First-principles data

Task: estimate the HSE06 hybrid DFT result for Ca2Rh3GaGe4 (P-4m2, tetragonal).
Answer: calculated bandgap energy 0.00 eV